Computed values

We ran r2SCAN+D3(BJ)-ATM on a neutral Ca vacancy in Ca4Sb2S [I-42d] (28-atom cell, from the pure elements) and found that its E_f is 3.4 eV.
We ran PET-OMat-S (machine-learned potential) on neutral antisite gallium on the manganese sublattice (next to 4 Mn and 4 Rh) in Mn₂RhGa [F4̄3m, No. 216] (32-atom cell, from the pure elements) (remark: not the ground state) and found that its E_f is -0.2 eV.